Calculated properties

Sc6ZnGa3 (P21/m) by r2SCAN => theoretical band gap 0.00 eV
GeAsSe (Pnna, no. 52) by r²SCAN+rVV10 => m*<sub>h</sub>,∥c 1.1 m₀, b-axis hole mass m<sub>h</sub>,b 1.7 m₀, hole eff. mass (a direction) 2.5 m₀
Zr<sub>2</sub>TaPt (P4/mmm, no. 123) by r2SCAN => Zr 4d PDOS at E<sub>F</sub> (states/eV/Zr atom) 0.68, Ta 5d PDOS at E<sub>F</sub> (states/eV/Ta atom) 1.13, Pt 5d PDOS at E<sub>F</sub> (states/eV/Pt atom) 0.19
SrCu2Zn3 (Cmcm) by r2SCAN => spectral width of the indefinite-permittivity range 0.00 eV, average imaginary part of the interband relative permittivity (800–2500 nm) 53
C<sub>12</sub>H<sub>10</sub>CdCl<sub>2</sub>N<sub>6</sub>S<sub>2</sub> (P2/c, no. 13) by r²SCAN+rVV10 shifted to the HSE06 gap => c-axis refractive index at 589 nm 1.15, refractive index n<sub>b</sub> at 589 nm 1.60, index of refraction for 589 nm light polarized perpendicular to the bc-plane 2.17
Zr<sub>3</sub>RhCu<sub>2</sub> (Cmmm, no. 65) by r2SCAN => shear modulus 35.3 GPa, Young's modulus 97.7 GPa, Poisson's ratio (μ) 0.38, mass density 8.01 g cm⁻³, bulk modulus −V(∂P/∂V) 139 GPa, universal anisotropy index A^U 0.53
ordered Y<sub>3</sub>GeTe<sub>1.5</sub>Se<sub>0.5</sub> (C2/m, no. 12) by r²SCAN+rVV10 => CIE 1976 lightness 64, a* value 2, color parameter b* 3, chroma in the CIE L*a*b* colour space 3
Hf4InAlC2 (P-6m2) by r2SCAN => reflectance at 450 nm 44 %, reflectance at 550 nm 47 %, reflectance at 633 nm 49 %, reflectance at 650 nm 49 %
Nb<sub>5</sub>W<sub>5</sub>Mo<sub>2</sub> (C2/m, no. 12) by r2SCAN => shortest W–Mo bond length 2.74 Å, shortest Nb–Mo bond length 2.75 Å, minimum W–W interatomic distance 2.76 Å, shortest Nb–W bond length 2.77 Å
TiRu<sub>6</sub>Ga<sub>5</sub> (Cmmm, no. 65) by r2SCAN => 4p-projected electron count per Ga site in the occupied bands 2.1, gallium 4p band centre (filled states only, Fermi level at zero) -3.76 eV
ZnGa2Te3Se (P1) by r²SCAN+rVV10 => energy offset between the first and second valence bands 0.02 eV
Ti<sub>2</sub>Fe<sub>3</sub>Si<sub>4</sub> (Cmce, no. 64) by r2SCAN => Ti 3d PDOS at E<sub>F</sub> (states/eV/Ti atom) 0.68, Fe 3d PDOS at E<sub>F</sub> (states/eV/Fe atom) 0.64, Si 3p PDOS at E<sub>F</sub> (states/eV/Si atom) 0.097